wurtzite gallium phosphide, neutral vacant gallium site (VGa), 36-atom simulation cell by PBEsol (remark: doubtful) → net spin magnetization integrated over the cell 0.267 Bohr magnetons, largest local spin magnetic moment μ$_{spin}$ 0.048 Bohr magnetons
rock-salt BaO [Fm-3m], neutral Ba vacancy, 32-atom cell by PBE → net spin magnetization integrated over the cell 2 Bohr magnetons, largest local spin magnetic moment μ$_{spin}$ 0.147 Bohr magnetons
Cd3SSeTe [P3m1], Sb on the Te site, -1.5% biaxial strain in the (0001) plane (indexed on the ordered cell), 1 in 4 by r2SCAN+rVV10 (remark: doubtful: the moment doesn't fit the electron count, so bands are partly filled on this k-mesh) → net spin magnetization integrated over the cell 0.556 Bohr magnetons, largest local spin magnetic moment μ$_{spin}$ 0.138 Bohr magnetons
ordered W$_{0.5}$Mo$_{0.5}$S$_{1.5}$Se$_{0.5}$ [P3m1, No. 156], neutral sulfur-on-molybdenum antisite (SMo), 24-atom simulation cell by LDA → net spin magnetization integrated over the cell 0.006 Bohr magnetons, largest local spin magnetic moment μ$_{spin}$ 0.001 Bohr magnetons
GaAlO$_3$ [R3c, No. 161], aluminum-site germanium (GeAl), 25% Ge substitution by LDA (remark: doubtful: the moment doesn't fit the electron count, so bands are partly filled on this k-mesh) → net spin magnetization integrated over the cell 0.612 Bohr magnetons, largest local spin magnetic moment μ$_{spin}$ 0.354 Bohr magnetons
GeC$_7$ [P$\bar{4}$3m, No. 215], germanium-site calcium (CaGe), 1 out of 8 by r²SCAN → net spin magnetization integrated over the cell 2 Bohr magnetons, largest local spin magnetic moment μ$_{spin}$ 0.571 Bohr magnetons
PbZnSSe [P3m1, No. 156], lead-site antimony (SbPb) (4-fold site), 1 out of 8 by r²SCAN (remark: doubtful: the moment doesn't fit the electron count, so bands are partly filled on this k-mesh) → net spin magnetization integrated over the cell 0.774 Bohr magnetons, largest local spin magnetic moment μ$_{spin}$ 0.070 Bohr magnetons
ordered W$_{0.5}$Mo$_{0.5}$Se$_2$ [P$\bar{6}$m2, No. 187], neutral interstitial lithium (Li$_{i}$), 24-atom simulation cell by optB88-vdW (remark: doubtful) → net spin magnetization integrated over the cell 0.196 Bohr magnetons, largest local spin magnetic moment μ$_{spin}$ 0.067 Bohr magnetons